Computed values

Q: What does HSE06+SOC give for electron carriers in Y$_{2}$ScIn$_{3}$Te$_{6}$ (space group C2/m)?
A: The Seebeck coefficient (1e+18 cm⁻³ doping, 600 K) is 7 μV/K, the Seebeck coefficient (1e+19 cm⁻³ doping, 600 K) is -23 μV/K, the Seebeck coefficient (1e+20 cm⁻³ doping, 600 K) is -178 μV/K and the Seebeck coefficient (1e+21 cm⁻³ doping, 600 K) is -93 μV/K.

Q: What does DFT (r2SCAN) give for ZnSnSbP (space group Cc)?
A: The hole Fröhlich polaron binding energy is 3 meV and the large-polaron binding energy for electrons is 1 meV.

Task: estimate the DFT (r2SCAN) result for SrRh$_{2}$As$_{2}$ (space group I4/mmm).
Answer: TCR at room temperature 0.35 % per K, volume resistivity at 77 K 10 uOhm cm, ρ$_{wire}$ (8 nm, 300 K, best of three axes) 64 uOhm cm, current-weighted carrier mean free path ℓ (300 K) 3.2 nm, Drude momentum relaxation time at room temperature 5.6 fs and electronic heat conductivity λ$_{e}$ at room temperature by the Wiedemann–Franz–Lorenz law 14 W/(m K)

Task: estimate the r2SCAN+U and HSE06 result for lead nickel tungstate (space group Fm$\bar{3}$m) (remark: has imaginary modes).
Answer: optical permittivity ε$_{opt}$ 6.00, RI 2.45, birefringence 0.000, optical reflectivity at photon energies below E$_{g}$ 0.177, electronic polarizability 18.8 Å³ per formula unit and highest polar LO phonon frequency 713 cm-1

Q: What does DFT (r2SCAN) give for AuAsTeO6 (space group P-31c) (remark: has imaginary modes; may be too low, without LO-TO splitting)?
A: The high-frequency edge of the phonon DOS is 694 cm-1.

Q: What does HSE06+SOC give for BiInS$_{2}$ (space group C2/m)?
A: The electrical conductivity divided by relaxation time (undoped, third-best conducting axis, 300 K) is 8.2 ×10¹⁸ per Ω m s, the electrical conductivity divided by relaxation time (undoped, third-best conducting axis, 600 K) is 8.3 ×10¹⁸ per Ω m s and the electrical conductivity divided by relaxation time (undoped, third-best conducting axis, 900 K) is 9.2 ×10¹⁸ per Ω m s.

Task: estimate the DFT (r2SCAN) result for LaGaOS$_{2}$ (space group Pbcm) (T = 600 K).
Answer: size of cubic forces relative to harmonic forces in per cent for classical thermal motion 23, percentage of the inverse lifetime of heat-carrying phonons due to four-phonon collisions 13 and coherence contribution to lattice thermal conductivity in percent 21

Q: What does DFT (r2SCAN) give for Ca$_{2}$MnN$_{3}$ (space group P$\bar{1}$) (T = 300 K)?
A: The size of cubic forces relative to harmonic forces in per cent for classical thermal motion is 15, the percentage of the inverse lifetime of heat-carrying phonons due to four-phonon collisions is 9 and the coherence contribution to lattice thermal conductivity in percent is 9.

Q: What does r2SCAN+U give for orthorhombic erbium chromite (T = 300 K)?
A: The κ$_{L}$ ∥ a (within one 100 nm grain) is 5.2 W/(m K), the b-axis κ$_{ph}$ within one 100 nm crystallite is 4.8 W/(m K) and the intragranular κ$_{lat}$ along the c axis (grain size 100 nm) is 4.8 W/(m K).

Q: What does DFT (r2SCAN) give for TiSnO$_{4}$ (space group I4$_{1}$md) (remark: signs depend on the cell's orientation)?
A: The d$_{15}$ is 4.7 pC/N, the d$_{31}$ is 0.6 pC/N and the d$_{33}$ is -0.1 pC/N.

Task: estimate the DFT (r2SCAN) result for Li4WO5 (space group P-1).
Answer: specific heat at constant volume at 298 K 0.632 J/(g K)

Q: What does r2SCAN+rVV10 and r2SCAN give for AgGaP$_{2}$Se$_{6}$ (space group P$\bar{3}$1c)?
A: The Frohlich constant for electrons is 0.580, the stabilisation energy of the electron polaron is 11 meV, the m*$_{pol}$ (electron) is 0.24 mₑ and the mean energy of the longitudinal polar phonons is 19 meV.

Task: estimate the DFT (r2SCAN) result for Ca$_{2}$PtAlO$_{6}$ (space group P2$_{1}$/c) (remark: without LO-TO splitting).
Answer: highest Γ-point phonon frequency 746 cm-1

Q: What does DFT (r2SCAN) give for Y2Ti4O11 (space group C2/c)?
A: The closest Ti–O contact distance is 1.75 angstrom and the closest Y–O contact distance is 2.25 angstrom.

Q: What does r2SCAN+U give for LaCoB$_{3}$O$_{7}$ (space group Cmme)?
A: The 1D u$_{rms}$(La) at 298 K is 0.068 angstrom, the 1D u$_{rms}$(Co) at 298 K is 0.062 angstrom, the 1D u$_{rms}$(B) at 298 K is 0.059 angstrom and the 1D u$_{rms}$(O) at 298 K is 0.064 angstrom.

Q: What does HSE06+SOC give for SrCaZnSbP (space group Cmc2$_{1}$)?
A: The electrical conductivity per relaxation time σ/τ of the undoped material at room temperature is 1.4e-05 ×10¹⁸ per Ω m s, the electrical conductivity per relaxation time σ/τ of the undoped material at 600 K is 0.013 ×10¹⁸ per Ω m s and the electrical conductivity per relaxation time σ/τ of the undoped material at 900 K is 0.16 ×10¹⁸ per Ω m s.

Q: What does HSE06+SOC give for electron carriers in Ba$_{2}$AlSbO$_{6}$ (space group Fm$\bar{3}$m)?
A: The Seebeck coefficient (1e+18 cm⁻³ doping, 600 K) is -419 μV/K, the Seebeck coefficient (1e+19 cm⁻³ doping, 600 K) is -227 μV/K and the Seebeck coefficient (1e+20 cm⁻³ doping, 600 K) is -78 μV/K.

Task: estimate the HSE06+SOC result for holes in lanthanum indate (space group P6$_{3}$/mmc).
Answer: Seebeck coefficient (1e+18 cm⁻³ doping, 900 K) 889 μV/K, Seebeck coefficient (1e+19 cm⁻³ doping, 900 K) 691 μV/K, Seebeck coefficient (1e+20 cm⁻³ doping, 900 K) 492 μV/K and Seebeck coefficient (1e+21 cm⁻³ doping, 900 K) 293 μV/K

Task: estimate the r2SCAN+rVV10 result for Tl$_{5}$Hg$_{2}$I$_{4}$Br$_{5}$ (space group I4/mcm).
Answer: high-frequency edge of the phonon DOS 151 cm-1, ω$_{LO}$,max at Γ 151 cm-1, mean phonon frequency 64 cm-1, Debye temperature from the mean phonon frequency 122 K, width of the largest phonon bandgap 7 cm-1 and zero-point vibrational energy 11.9 meV/atom

Task: estimate the DFT (r2SCAN) result for Cu$_{2}$Cr$_{3}$SnS$_{8}$ (space group R$\bar{3}$m) (T = 600 K) (remark: metallic, and in good metals electrons carry most of the heat; the lattice part leaves out scattering by electrons, so may be too high).
Answer: lattice thermal conductivity 5.7 W/(m K), lattice thermal conductivity κ$_{l}$ in the absence of isotopic disorder 5.8 W/(m K), lattice thermal conductivity κ$_{L}$ for 100 nm grains 2.9 W/(m K), lattice thermal diffusivity α$_{L}$ 2.6 mm²/s, C$_{V}$ per unit volume 2.24 MJ/(m³ K) and heat-capacity-weighted anharmonic linewidth (% of frequency) 2.5

Task: estimate the DFT (r2SCAN) result for Co$_{2}$MnSe$_{4}$ (space group Fd$\bar{3}$m) (T = 600 K).
Answer: lattice thermal conductivity 5.8 W/(m K), lattice thermal conductivity κ$_{l}$ in the absence of isotopic disorder 5.9 W/(m K), lattice thermal conductivity κ$_{L}$ for 100 nm grains 3.6 W/(m K), lattice thermal diffusivity α$_{L}$ 2.7 mm²/s, C$_{V}$ per unit volume 2.16 MJ/(m³ K) and heat-capacity-weighted anharmonic linewidth (% of frequency) 1.2

Task: estimate the r2SCAN+U result for SrVMoO$_{6}$ (space group P1) (T = 300 K).
Answer: lattice thermal conductivity 3.1 W/(m K), lattice thermal conductivity κ$_{l}$ in the absence of isotopic disorder 3.1 W/(m K), lattice thermal conductivity κ$_{L}$ for 100 nm grains 2.5 W/(m K), lattice thermal diffusivity α$_{L}$ 1.3 mm²/s, C$_{V}$ per unit volume 2.30 MJ/(m³ K) and heat-capacity-weighted anharmonic linewidth (% of frequency) 3.6

Task: estimate the DFT (r2SCAN) result for zinc selenite (space group Pbca).
Answer: mean energy of the longitudinal polar phonons 49 meV

Q: What does r2SCAN+rVV10 give for AgBi$_{5}$Te$_{8}$ (space group F$\bar{4}$3m) (remark: without LO-TO splitting)?
A: The highest Γ-point phonon frequency is 142 cm-1.

Q: What does r2SCAN+rVV10 give for Cr$_{3}$MoSe$_{8}$ (space group Pm) (T = 300 K)?
A: The size of cubic forces relative to harmonic forces in per cent for classical thermal motion is 15, the percentage of the inverse lifetime of heat-carrying phonons due to four-phonon collisions is 7 and the coherence contribution to lattice thermal conductivity in percent is 1.

Q: What does r2SCAN+U+rVV10 give for RbNaFe2Br8 (space group C2/m) (remark: has imaginary modes; without LO-TO splitting)?
A: The highest Γ-point phonon frequency is 312 cm-1.

Q: What does r2SCAN+SOC give for bismuth oxyselenide (space group C2/c) (remark: The undoped crystal's own electrons and holes change the coefficient by 10 μV/K or more up to 10¹⁸ per cm³ at 900 K, and the second set's often at heavier doping and lower temperature too. Those values hang on the gap, and on giving electrons and holes the same relaxation time. r2SCAN usually makes a gap too narrow. HSE06 gives these bands a gap of 1.41 eV)?
A: The carrier concentration n = p in the undoped material at 600 K is 3.1e+15 per cm³ and the carrier concentration n = p in the undoped material at 900 K is 2.3e+17 per cm³.

Task: estimate the r2SCAN+SOC result for electron carriers in CuGaI$_{4}$ (space group I$\bar{4}$).
Answer: Seebeck coefficient (1e+18 cm⁻³ doping, 900 K) -716 μV/K, Seebeck coefficient (1e+19 cm⁻³ doping, 900 K) -518 μV/K, Seebeck coefficient (1e+20 cm⁻³ doping, 900 K) -323 μV/K and Seebeck coefficient (1e+21 cm⁻³ doping, 900 K) -140 μV/K

Task: estimate the r2SCAN+SOC result for holes in Bi$_{4}$Nb$_{2}$O$_{11}$ (space group P$\bar{1}$) (remark: The holes are so heavy that they may hop rather than move in bands, which the calculation assumes).
Answer: Seebeck coefficient (1e+18 cm⁻³ doping, 600 K) 759 μV/K, Seebeck coefficient (1e+19 cm⁻³ doping, 600 K) 560 μV/K, Seebeck coefficient (1e+20 cm⁻³ doping, 600 K) 362 μV/K and Seebeck coefficient (1e+21 cm⁻³ doping, 600 K) 160 μV/K

Q: What does DFT (r2SCAN) give for Na3Ca3GaP4 (space group P63mc) (remark: signs depend on the cell's orientation)?
A: The d$_{15}$ is 2.3 pC/N, the d$_{31}$ is 4.3 pC/N and the d$_{33}$ is -8.9 pC/N.

Task: estimate the DFT (r2SCAN) result for La$_{2}$RhIrB$_{2}$N$_{2}$ (space group P$\bar{4}$m2).
Answer: high-energy cut-off of the phonon spectrum 120 meV

Task: estimate the r2SCAN+SOC result for holes in Ag$_{2}$CdGeO$_{4}$ (space group I$\bar{4}$) (remark: The undoped crystal's own electrons and holes change the coefficient by 10 μV/K or more up to 10²⁰ per cm³ at 300 K, up to 10²⁰ at 600 K and up to 10²¹ at 900 K, and the second set's often at heavier doping and lower temperature too. Those values, of which some even have their sign reversed, hang on the overlap, and on giving electrons and holes the same relaxation time. r2SCAN can close a real gap. HSE06 gives these bands a gap of 0.83 eV).
Answer: (S²σ/τ)_max at room temperature 3.9 ×10¹⁰ W/(m K² s), (S²σ/τ)_max at T = 600 K 9.8 ×10¹⁰ W/(m K² s) and (S²σ/τ)_max at T = 900 K 10 ×10¹⁰ W/(m K² s)